Computed values

- amorphous In-Zn oxide (In:Zn = 1:5), O atom (bonded to 4 Zn; 3.46 Å from the defect) at interstitial H (charge -1; as H on metal; nearest metals Zn at 1.7 Å, Zn at 1.7 Å, Zn at 1.9 Å, Zn at 3.1 Å and Zn at 3.2 Å): r2SCAN (remark: not checked against measurements; a learned potential made the glass; usually not the lowest form at this charge; without the cell's charged background, about 0.2 eV higher per unit of positive charge; with the core hole its sign may differ) O 1s BE shift (initial state only) vs. mean O BE of the defect-free film 0.00 eV, initial-state contribution to the O 1s binding energy shift, referenced to the same atom with no defect present 0.36 eV
- unsaturated bond on a Si atom bonded to three N atoms, close to the interface of Si3N4 on the polar faces of Al0.25Ga0.75N, 5.1 Å into the amorphous Si3N4 from interface 2, the N face, (000-1), of Al0.25Ga0.75N against Si3N4, total charge 0, reaction: among the atoms of Si-H + NH3, a step that breaks Si-H, Si-H and N-H and forms Si-H, Si-H and H-N: r2SCAN+rVV10 (remark: one path at one site in one model; not checked against measurements) initial-state energy relative to the isolated neutral passivated site and gas-phase NH3 0.22 eV, product-state energy referenced to the isolated neutral passivated defect and gaseous NH3 0.22 eV